DFT results

Compound  Space group  Case  Method  net magnetic moment μ [Bohr magnetons per atom]
FeCu12In3  P4/mmm, no. 123  uniaxial strain ∥ [100]: +4.5%  HSE12s  0.22